Calculated properties

Calculations on SiH4(ads) on C54-TiSi2(111) (Si-term., 15.4 F/nm² preadsorbed) (slab cell with a surface area of 1.36 nm²) with rev-vdW-DF2 (remark: the surface itself rearranges; the layer rearranges into a lower form than its reference; the layer has a lower arrangement that the search missed; may include a further rebuilding of the surface) yield a max. Si-H bond length (adsorbate) of 1.50 Å.
Calculations on the reaction GeH3Cl(g) → GeH3* + Cl* (dissociative adsorption) at two neighbouring rebonded atoms at a step's foot (bare Si and bare Si) on stepped Si(001)-(2×1) with rebonded SB steps, H-terminated except at the reaction site (in-plane supercell area 4.73 nm²) with transition-state theory on RPBE//r2SCAN+rVV10 (remark: r2SCAN+rVV10 missed its lab check on barriers; a lower path may exist) yield a log10 of the gas-surface reaction rate in s⁻¹ per free site at a reactant gas pressure of 1 Torr and 400 °C of 0.2, a log10 of the gas-surface reaction rate in s⁻¹ per free site at a reactant gas pressure of 1 Torr and 600 °C of 0.7, a log10 of the gas-surface reaction rate in s⁻¹ per free site at a reactant gas pressure of 1 Torr and 800 °C of 1.0 and a log10 of the gas-surface reaction rate in s⁻¹ per free site at a reactant gas pressure of 1 Torr and 1000 °C of 1.3.
With RPBE on rescaled r2SCAN geometries, we obtain for a free-standing 3.04 nm thick (112) film of TaP [I41md] (28 atomic layers, unlike faces with the top one Ta-terminated) (remark: functionals differ widely on its moments) a g(EF), electronic density of states per atom at the Fermi level of 0.250 states/(eV atom).
With r2SCAN+rVV10, we obtain for the band of the bend of CH bonded to two C and Ru (mixed with the C-C stretch of CH bonded to two C and Ru; the 2nd highest in wavenumber of 6 such; one mode per cell) at the reacting site after the step Ru(EtCp)2 → C14H17Ru* + H* (Ru(EtCp)2 dissociates at a C-H bond of an ethyl's CH3) on p(2×2)-O on Ir(111) at a quarter monolayer in fcc hollows (1.0 nm² per periodic cell) (remark: the product may have lower forms) a contrib. of named motion to band of 48 %.
With rev-vdW-DF2, we obtain for HCOOH* → HCO* + OH* on CH2CHCHCH2/Ru(0001) (CH2CHCHCH2 precoverage = 2.0 nm⁻²) (slab cell with a surface area of 1.02 nm²) (remark: this method missed its lab check on clean surfaces' barriers; any barrier to entering the layer is left out) an Ea,app (from the gas-phase reactant) of -0.51 eV.
Calculations on a tantalum atom occupying a hafnium lattice site neighboring a magnesium atom occupying a hafnium lattice site (Ta_Hf–Mg_Hf) in m-hafnium(IV) oxide (charge -2, spin 1/2, about C1 symmetry, nucleus: Hf with 7 O at 2.06 to 2.24 Å, 3.44 Å from the atom with the most spin) with DFT-HSE06 (remark: hardly checked against measurements for such a metal; the isotropic part lacks core polarization) yield a ¹⁷⁷Hf HFC principal value Aii (lowest in magnitude) of 10.5 MHz, a principal component of A(¹⁷⁷Hf) with the second-largest magnitude of 10.9 MHz and a largest-magnitude principal value of the ¹⁷⁷Hf hyperfine tensor of 11.7 MHz.
With r2SCAN+rVV10, we obtain for a neutral S atom on Si's site in clean phosphorus-terminated silicon (001) surface, 2×1 (in-plane supercell area 2.36 nm²) a mean S–host bond length in the third atomic layer (under a dimer row) of 2.35 Å, a mean bond length of S to its host neighbors in the fourth layer below a dimer row of 2.38 Å, an average bond length between a S atom in the sixth atomic layer and its host neighbors of 2.46 Å and an average length of the S–host bonds in the ninth atomic layer of 2.47 Å.
With DFT-r2SCAN, we obtain for a sulfur-on-zinc antisite (S_Zn) in cubic zinc monosulfide (ground-state structure at each charge state q) (remark: not checked against measurements) a lowest principal value of the force dipole tensor at defect charge q = +1, Fermi level at the top of the valence band (positive when it dilates the crystal) of 2.4 eV, an elastic dipole P_mid (intermediate eigenvalue, positive for outward expansion of the crystal), charge +1, EF = VBM of 9.8 eV and a largest principal value of the elastic dipole tensor in charge state +1 with the Fermi level at the VBM (positive for lattice expansion) of 10.2 eV.
Calculations on an O atom (bonded to 4 Zn at 1.93 to 2.06 Å) in amorphous phase of In-Ga-Zn-O with 2:1:3 cation stoichiometry (quenched, defect-free, sample ID 5) with DFT-r2SCAN (remark: such values missed their lab check; a learned potential made the glass) yield a NQCC C_Q for ¹⁷O of 1.63 MHz and an electric field gradient asymmetry parameter of 0.79.
With r2SCAN on r2SCAN+rVV10 geometries, we obtain for a surface O atom (bonded to 2 Ga, and to Si of the adsorbate; 0.2 Å above the adsorbate-free surface's top heavy atom) beside reacted SiMe2(NMe2)2 (split into C4H12NSi (on Ga and O) and C2H6N (on Ga)) on bare β-Ga2O3(010) (coverage 0.73 per nm²) (remark: the surface is metastable, as it has a lower form; other products may be lower) a net Bader charge of the oxygen atom in the ground state of -1.47 e and a Bader charge of O with the core hole (hole charge included) of -0.88 e.
Calculations on an intermediate of the gas-phase ligand exchange Rh(hfac)(CO)2 + Si2H6 → RhH(CO)2 + CF3C(O)CHC(CF3)OSiH2SiH3 (singlet, whose only reacting bonds are the old Rh-O and the new Rh-H; hfac: hexafluoroacetylacetonate) with r2SCAN-D4//ωB97X-D3(BJ) (remark: not checked against measurements) yield an enthalpy minus the summed enthalpies of the isolated reactants, all at 298 K of -17.8 kJ mol⁻¹.
Calculations on the reaction Zr(CH3C(CH2)CH3)Br3* → ZrBr3* + CH3C(CH2)CH3* on Al-terminated D023-ZrAl3(110) with harmonic transition-state theory on rev-vdW-DF2 (remark: this method missed its lab check on barriers; close to its periodic image, so may depend on the cell's size) yield a log10 of the forward rate constant in s⁻¹ at 200 °C of 1.8, a log10 of the forward rate constant in s⁻¹ at 300 °C of 3.8, a log10 of the forward rate constant in s⁻¹ at 400 °C of 5.3 and a log10 kb (s⁻¹ per site, unit coverages) at 300 °C of 6.7.
With HSE06-D3(BJ)//r2SCAN+rVV10, we obtain for the reaction Fe* + Cl* + HI(g) → FeI* + HCl(g) at a top Fe atom (originally bonded to 5 Cl) on FeCl2(10-14) (1.50 nm² cell) (remark: not checked against measurements) an energy of reaction for ligand uptake of -0.16 eV.
With rev-vdW-DF2, we obtain for CO adsorbed on the Si-terminated NiSi2(111) surface pre-covered by 15.6 Ni nm⁻² (slab cell with a surface area of 1.15 nm²) (remark: this method missed its lab check on clean surfaces) an Ead (negative = bound) of -1.65 eV and an adsorption energy penalty vs. the clean surface (positive = weaker binding) of -1.39 eV.
With HISS, we obtain for an O vacancy with added 2 F near the interface of Si4O5N2 on Si(001) (1.5 Å into the amorphous Si4O5N2 from interface 1) (remark: one site in one model; not checked against measurements) an energy of passivation with F2 molecules as the source or sink of atoms (EF midway between the Si VBM and CBM, negative if exothermic) of -8.91 eV and a passivation reaction energy (negative if exothermic) from 2 HF, releasing H2 (Fermi level at mid-gap of Si) of -2.83 eV.
With r2SCAN on HSE06 geometries, we obtain for Cl on O's site next to Nb on Zr's site in monoclinic ZrO2 [P21/c] (charge 0, spin 1, on the O site with 3 Zr at a mean 2.09 Å, about C1 symmetry, nucleus: O with 1 Nb at 2.11 Å and 3 Zr at 2.14 to 2.26 Å, 2.11 Å from the atom with the most spin) (remark: in a test radical the isotropic part was over 25% off the all-electron value) a ¹⁷O Fermi contact term of -3.29 MHz and an axial component of the ¹⁷O hyperfine tensor, (A∥ − A_iso)/2 of -2.75 MHz.
With PBEsol on r2SCAN geometries, we obtain for a nickel atom occupying a molybdenum lattice site (Ni_Mo) in Mo3Al [Pm-3n, no. 223] (remark: not checked against measurements) a dissolution energy of Ni with elemental bulk Ni and Mo as reference states of 1.15 eV.
With optB88-vdW//rev-vdW-DF2, we obtain for the loss of one H atom from adsorbed CH3CH(CH3)OH to the Mo(110) surface, leaving CH3CH(CH3)O* and H*, at a PF3 precoverage of 3.6 per nm² (slab cell with a surface area of 1.12 nm²) (remark: the same calculation in rev-vdW-DF2 missed its lab check on clean surfaces' barriers) an Ea from the adsorbed reactant of 0.51 eV and a difference in gas-referenced transition-state energy between the covered and clean surfaces (covered − clean) of -0.26 eV.
With r2SCAN+rVV10, we obtain for a Cl atom (in C2H5Cl3W; bonded to W; accepting an H bond from O; one of 3 alike) of the adsorbed product of the step O-WCl4* + BEt3 → O-WEtCl3* + BEt2Cl (earlier: WCl5 binds at O-H and loses Cl as HCl) on low-cristobalite SiO2 (101) facet terminated by single silanols at 4.9/nm² (areal coverage of 0.61 per square nanometer) (remark: the product may have lower forms) a d_Cl-W of 2.34 Å, a H···A hydrogen-bond length (accepted from O) of 2.09 Å and a Δz above the uppermost heavy atom of the adsorbate-free surface of 1.8 Å.
With r2SCAN+rVV10, we obtain for the etch step (*C)2(*CH)CH + Cl2(g) → (*C)2CHCl + *CHCl (Cl2 breaking the C-C dimer bond) on H-terminated diamond(100)-(2×1) with one H per dimer atom (1.01 nm² slab cell) a length of the new C-Cl bond in the product (shorter of two) of 1.83 Å and a length of the new C-Cl bond in the product (longer of two) of 1.83 Å.
Calculations on P on Si's site next to interstitial F in 4H-SiC [P63mc] (4H polytype, charge +1, spin 1/2, on the quasi-cubic site of Si, about C1 symmetry, nucleus: C with 4 Si at 1.87 to 1.89 Å, 2.68 Å from the atom with the most spin) with PBEsol on HSE06 geometries (remark: this charge is never the stable one) yield an A_iso(¹³C) of 34.5 MHz, a dipolar ¹³C hyperfine coupling constant T (A∥ = a_iso + 2T) of 6.70 MHz and a net spin within the atom's Voronoi cell of 0.067 electrons.
With LAK on r2SCAN geometries, we obtain for an O atom (bonded to 2 In and 2 Zn; 2.78 Å from the defect) at an O vacancy with one H 3.3 Å away (charge -1; as H on metal; the missing O was bonded to 3 In and 1 Zn; the metals nearest to the vacant site are In at 1.8 Å, In at 1.9 Å, In at 2.0 Å, In at 3.4 Å and In at 3.5 Å) in amorphous In-Zn oxide (In:Zn = 2:1) (remark: such values missed their lab check; a learned potential made the glass; metals trap two of the electrons, and in HSE06 such forms are almost never as stable as charge +1) a NQCC C_Q for ¹⁷O of -2.18 MHz.
Calculations on a Hf atom (bonded to 4 N, and to N of the surface) of intact adsorbed Hf(NEtMe)4 on TaN(100) (cubic, clean, distorted) (areal coverage of 0.65 per square nanometer) with r2SCAN+rVV10 (remark: the thin slab distorts; the surface is metastable, as it has a lower form) yield a smallest bond length d(Hf–N) of 2.08 Å, a longest Hf–N bond of 2.28 Å, a d(Hf–N_surf) of 2.08 Å and a Δz above the uppermost heavy atom of the adsorbate-free surface of 2.1 Å.
With DFT-PBEsol, we obtain for ZnO [P63mc] (wurtzite structure, in tension along [10-11], other stresses relaxed) (remark: the same calculation in r2SCAN missed its lab check) an ideal tensile strength (first maximum of the true stress) of 21.7 GPa.
With DFT-r2SCAN, we obtain for an O atom (bonded to 3 In and 1 Zn; 2.61 Å from the defect) at an O vacancy (charge +2; the missing O was bonded to 2 In and 1 Zn; nearest metals Zn at 2.1 Å, In at 2.5 Å, In at 2.5 Å, Zn at 2.6 Å and In at 3.4 Å) in amorphous indium zinc oxide with an atomic In:Zn ratio of 5:1 (remark: not checked against measurements; a learned potential made the glass; without the cell's charged background, about 0.2 eV higher per unit of positive charge; with the core hole its sign may differ) an O 1s BE shift (initial state only) vs. mean O BE of the defect-free film of 0.15 eV and an O 1s binding energy shift without final-state effects, relative to the same atom in the absence of the defect of 0.11 eV.
Calculations on the gas-phase ligand-exchange reaction RuOF4 + AlH(CH3)2 → RuH(O)F3 + Al(CH3)2F with PBE0-D3(BJ)//ωB97X-D3(BJ) (remark: not checked against measurements; a far lower saddle may exist) yield an enthalpic barrier at 298 K from infinitely separated reactants along the singlet reaction path of -39.4 kJ mol⁻¹.
With ωB97X-D3(BJ), we obtain for the homogeneous gas reaction AlF3 + GeH3 → AlF2 + GeH3F (abstraction route) an activation entropy ΔS‡ at 298 K and 1 bar for the doublet pathway from isolated reactants of -139.2 J/(mol K) and a vibrational zero-point component of Δ‡H on the doublet PES referenced to the separated reactants of 8.3 kJ mol⁻¹.
Calculations on the reaction F* + SiMe3* → SiMe3F (ligand's removal by a reducing agent's fragment; following SiMe3F → SiMe3* + F*; the grafted Si is bonded to three W of the surface) on bare W(110) surface (in-plane supercell area 1.13 nm²) with r2SCAN+rVV10 (remark: not checked against measurements; other bonds change too) yield an Eb,rev referenced to the adsorbed products of 0.68 eV.
With a mean-field microkinetic model on r2SCAN+rVV10//rev-vdW-DF2 (worse than guessing on published processes), we obtain for thermal ALD of Ni2Al3 on Al-terminated Ni2Al3(10-11) from NiCp2, then AlH3(N(CH3)3) (doses: 10 Pa for 2 s then 100 Pa for 10 s, with 5 s purges) (remark: this model missed its lab check; the model has no sink for the precursor's carbon, so any that stays limits growth; some by-products' volatility is assumed; the cycles deposit an excess of the co-reactant's metal, with solid Al4C3 favoured; the co-reactant alone keeps depositing its own metal) a net Al GPC at 200 °C of 25000 atoms/nm², a net Ni GPC at 200 °C of 0.00 atoms/nm², a net Al GPC at 400 °C of 1.1e+07 atoms/nm² and a net Ni GPC at 400 °C of 0.13 atoms/nm².
With harmonic transition-state theory on rev-vdW-DF2, we obtain for the surface step MoOCl4* + Si* → MoOCl3* + SiCl* on the Si-terminated Mo3Si(110) surface carrying 8.9 preadsorbed Si per nm² (slab cell with a surface area of 1.35 nm²) (remark: this method missed its lab check on clean surfaces' barriers; an adsorbed state may be short-lived; it may split as it lands; only an estimate, as no saddle converged; may be too fast, as any rise to the separated fragments isn't counted) a log10 of the forward rate constant in site⁻¹ s⁻¹ at 200 °C and unit coverages of 12.7, a log10 of the forward rate constant in site⁻¹ s⁻¹ at 300 °C and unit coverages of 12.9 and a log10 of the forward rate constant in site⁻¹ s⁻¹ at 400 °C and unit coverages of 12.9.
Calculations on interstitial Cl in CoSi [P213] (under 1 bar of Cl2, if no compound forms) with RPBE on rescaled r2SCAN geometries (remark: not checked against measurements; the small cell strains the interstitial, raising its energy) yield a log₁₀ ceq (dissolved Cl atoms per host atom, T = 100 °C) of -119.1, a log₁₀ ceq (dissolved Cl atoms per host atom, T = 400 °C) of -68.2 and a log₁₀ ceq (dissolved Cl atoms per host atom, T = 800 °C) of -44.6.
With collision-limit rate theory on ωB97M-V//ωB97X-D3(BJ), we obtain for the gas-phase formation of In(CH3O)2Cl and HCl from In(CH3O)Cl2 and CH3OH by protonolysis (remark: this method missed its lab check on rates; no saddle was found, and the real rate may be far lower) a common logarithm of an upper bound on the high-pressure-limit reaction probability per collision at 100 °C of -12.8, a common logarithm of an upper bound on the high-pressure-limit reaction probability per collision at 200 °C of -10.3, a common logarithm of an upper bound on the high-pressure-limit reaction probability per collision at 300 °C of -8.7 and a common logarithm of an upper bound on the high-pressure-limit reaction probability per collision at 400 °C of -7.6.